{"formula": "cubic Co(100)/monoclinic ZnAs2(100) interface", "xc": "r2SCAN+rVV10 with HSE06 band edges", "remark": "this method failed a lab check: a barrier's change between two metals on one substrate", "Ec − EF at the interface [eV]": 0.87, "EF − Ev at the interface [eV]": 0.01}
{"formula": "orthorhombic HfSi(001)/monoclinic YTaO4(010) interface", "xc": "r2SCAN+rVV10 with HSE06 band edges", "remark": "this method failed a lab check: a barrier's change between two metals on one substrate", "Ec − EF at the interface [eV]": 0.39, "EF − Ev at the interface [eV]": 5.24}
{"formula": "CuZn(110)/Ta2O5(100)", "xc": "r2SCAN+rVV10 with HSE06 band edges", "Ec − EF at the interface [eV]": 0.54}
{"formula": "Cr3Ga contact to diamond(110)", "xc": "r2SCAN with HSE06 band edges", "remark": "this method failed its lab check", "Ec − EF at the interface [eV]": 4.17, "EF − Ev at the interface [eV]": 1.13}
{"formula": "orthorhombic PtSi(011)/tetragonal AgLaOS(001) interface", "xc": "r2SCAN+rVV10 with HSE06 band edges", "remark": "this method failed a lab check: a barrier's change between two metals on one substrate", "Ec − EF at the interface [eV]": 1.58, "EF − Ev at the interface [eV]": 0.81}
{"formula": "Ru(0001)/Bi2O3(−101)", "xc": "r2SCAN+rVV10 with HSE06 band edges", "Ec − EF at the interface [eV]": 1.27}
{"formula": "Cd contact to AlGaAs2(001)", "xc": "r2SCAN with HSE06 band edges", "remark": "this method failed a lab check: a barrier's change between two contacts on one III–V crystal; this method failed a lab check: a barrier's change between two nitrides or other such compounds on Si or Ge", "Ec − EF at the interface [eV]": 1.35, "EF − Ev at the interface [eV]": 0.39}
{"formula": "NbO contact to InP(001)", "xc": "r2SCAN with HSE06 band edges", "remark": "this method failed its lab check", "Ec − EF at the interface [eV]": 0.59, "EF − Ev at the interface [eV]": 0.75}